formula, space group, system, method, remark, result, experiment
Pt(CH3O)F5 + CH3OH → Pt(CH3O)2F4 + HF (gas-phase protonolysis), -, -, ωB97M-V//ωB97X-D3(BJ), -, Eckart tunneling factor at the highest transition state (100 °C) 1; Eckart tunneling factor at the highest transition state (200 °C) 1; Eckart tunneling factor at the highest transition state (300 °C) 1; Eckart tunneling factor at the highest transition state (400 °C) 1, -
the aqueous cleavage of the Si-O bond of SiF3-OSi(OH)3 (a cluster model of SiO2) by H3PO4, -, "no further explicit waters, etchant at 1 mol/L, associative path", ωB97M-V/C-PCM//B3LYP-D4, this method missed its lab check, "Gibbs energy of the reactant complex relative to the separated reactants (25 °C) 8.5 kJ/mol; Gibbs energy of the first transition state relative to the separated reactants (Si-O forms, 25 °C) 16.8 kJ/mol; Gibbs energy of the first intermediate relative to the separated reactants (adduct, 25 °C) 10.6 kJ/mol; Gibbs energy of the second intermediate relative to the separated reactants (adduct, 25 °C) 48.0 kJ/mol; Gibbs energy of the third transition state relative to the separated reactants (Si-O breaks, 25 °C) 59.6 kJ/mol; Gibbs energy of the product complex relative to the separated reactants (25 °C) 38.7 kJ/mol", -
V2AlC, P6_3/mmc, "Cl diffusing interstitially, direction of maximum diffusivity, lying in (001), in 1 bar HCl + 1 bar H2, extrapolated from the dilute limit ignoring compound formation", RPBE + harmonic transition-state theory on rescaled r²SCAN geometries and vibrations, "not checked against measurements; one saddle of the network is mostly a move of host atoms, with an assumed prefactor", log10 of the permeability in atoms/(m s) (100 °C) -64.7; log10 of the permeability in atoms/(m s) (400 °C) -28.3; log10 of the permeability in atoms/(m s) (800 °C) -11.4, -
wurtzite AlN, P63mc, "B on Al's site next to a vacancy of N, net spin 1 μB at charge -2 and 0 μB at charge -3, in a metastable form at charge -2", DFT-HSE06, it has rearranged away from the named sites; one charge is never the lowest (negative U); the same atoms are lower as another defect, transition level above valence band (-2/-3) 4.96 eV; transition level below conduction band (-2/-3) 0.63 eV, -
tetragonal (P42/nmc) ZrO2 with Ba on 6.25% of the cation sites and compensating vacancies on 3.12% of the O sites, -, "clamped to the polar phase's (001) plane at 0% biaxial strain, in its own lowest orientation, one quasi-random Zr30Ba2O62 cell", HSE06 on r²SCAN+rVV10 geometries, "not checked against measurements; the tetragonal cell is distorted, and is tetragonal only on average", highest filled level relative to the polar Pca21 film's (aligned at the anions) 0.07 eV; lowest empty level relative to the polar Pca21 film's (aligned at the anions) 0.02 eV, -
amorphous InGa3Zn2O8 with an amorphous Al2O3 overlayer, -, Zn atom (bonded to 3 O at 1.97 to 2.19 Å and 1 Ga at 2.39 Å; 1.9 Å from the defect's centre; 0.2 Å into the amorphous InGa3Zn2O8 from the interface) at an O vacancy (charge 0; 0.2 Å into the amorphous InGa3Zn2O8 from the interface) in a stack, PBEsol ΔSCF on HSE06 geometries, atoms' shifts narrowly missed their lab check; one small model of the interface, core-level Zn 2p binding-energy shift (relative to the same atom without the defect) -0.13 eV; initial-state part of the Zn 2p shift (relative to the same atom without the defect) 0.40 eV; final-state (screening) part of the Zn 2p shift (relative to the same atom without the defect) -0.53 eV, -
zinc-blende ZnSe, F-43m, "Cl-N pair (Cl_{Se}–N_{Se}), charge 0, Cs symmetry, local vibrational mode: the 3rd highest of 4, mainly a stretch of Zn-N", PBEsol at r²SCAN's lattice, -, "harmonic wavenumber (64-site cell, one k-point) 499 cm-1", -
Co(223) surface, Fm-3m, unreconstructed (111) vicinal, RPBE on rescaled PBEsol geometries, not checked against measurements, surface energy 2.06 J/m2, "Co (Fm-3m): mean surface energy 1.95 J/m² (solid-vapour, near melting point)"
single antimony atom on the (0001) face of titanium, -, -, DFT-PBEsol, not checked against measurements; the program warned about an electronic state, adsorption energy from the free atom (negative if bound) -4.837 eV, -
otherwise H-terminated Ge(001)-(2×1), -, "reaction Ga(C2H5)2* → GaH(C2H5)* + C2H4(g) (β-hydride elimination; the group's β H atom goes to the Ga atom that bore the alkyl) at the two atoms of one dimer (Ge-Ga(C2H5)2 and Ge-H), 2.56 nm² surface cell", r²SCAN+rVV10, not checked against measurements, "reaction energy (to the separated products) 1.52 eV; reaction energy (to the adsorbed products, before desorption) 0.89 eV; desorption energy of the gaseous product 0.63 eV", -
ligand redistribution TiH3F(g) + BH3(g) → TiH4(g) + BH2F(g), -, -, ωB97M-V//ωB97X-D3(BJ), not checked against measurements, reaction enthalpy at 298 K 93.4 kJ/mol; Gibbs energy of reaction at 100 °C and 1 bar 93.1 kJ/mol; Gibbs energy of reaction at 200 °C and 1 bar 93.1 kJ/mol; Gibbs energy of reaction at 300 °C and 1 bar 93.1 kJ/mol; Gibbs energy of reaction at 400 °C and 1 bar 93.1 kJ/mol, -
InGaZnO4 in a low-density amorphous state at 5.24 g/cm³, -, "O atom (of a hydroxyl; neighbours Zn at 1.91 Å (which has 3 O), Zn at 1.95 Å (4 O); H at 0.968 Å; 0.97 Å from the defect) at interstitial H (charge +1; as a hydroxyl; nearest metals Zn at 2.5 Å, Zn at 2.6 Å, Ga at 3.3 Å, Zn at 3.4 Å and In at 3.4 Å), broadened by 1 eV, energy scale aligned to the experimental peak of ZnO", r²SCAN with half a core hole, such values missed their lab check; a learned potential made the glass; includes a lasting rearrangement of the glass, onset of the O K-edge absorption (where the cross-section reaches 0.25 Mb) 533.75 eV; centroid of the O K-edge absorption (over 528 to 548 eV) 540.12 eV; peak energy of the O K-edge absorption (1st of 2 peaks) 537.8 eV; peak energy of the O K-edge absorption (2nd of 2 peaks) 540.7 eV, -